- Na2LiCr6O13 in C2/m, monoclinic: r²SCAN magnetization M 0.6 μB/atom
- MnRhCd2 in Fm-3m: LDA (VWN) magnetization M 0.9 μB/atom
- Co2Ag3Cu in P2/m, monoclinic, +2.25% shear strain between [100] and [010]: LDA magnetization M 0.6 μB/atom
- MnCoSn in P63/mmc, hexagonal: GGA-PBEsol magnetization M 1.1 μB/atom; vs lab value: saturation moment per atom = 0.7 μB (Ni2In type)
- Li2VO3 in Cc, monoclinic, spins alternating (001) planes: GGA-PBE magnetization M 0.0 μB/atom
- MnPt2Al in Fm-3m, cubic: GGA-PBE magnetization M 1.1 μB/atom
- MgEu4Ni in F-43m, cubic: PBE+U magnetization M 4.9 μB/atom
- Sr2HfRuO6 in I4/m, tetragonal, +1% biaxial strain in the (001) plane: GGA-PBE magnetization M 0.2 μB/atom
- SbVSe4 in P-6m2, +1% biaxial strain in the (11-20) plane: PBE+D3(BJ) magnetization M 0.2 μB/atom
- Heusler TiCo2Sn in Fm-3m: LAK magnetization M 0.5 μB/atom; vs lab value: saturation moment per atom = 0.482 μB (L2_1)
- Fe6CoNi in P4/mmm, tetragonal: WC magnetization M 2.2 μB/atom
- CdFeF4 in I4/mcm, tetragonal: r²SCAN magnetization M 0.0 μB/atom
- cubic lanthanum manganite, at 12 GPa: LDA magnetization M 0.6 μB/atom
- cobalt trifluoride (CoF3) in R-3c, rhombohedral: GGA-PBE (remark: doubtful) magnetization M 0.5 μB/atom
- double perovskite Ba2NiMoO6, at 4 GPa: HSE magnetization M 0.2 μB/atom
- PtCoPd in I4mm: LDA magnetization M 0.9 μB/atom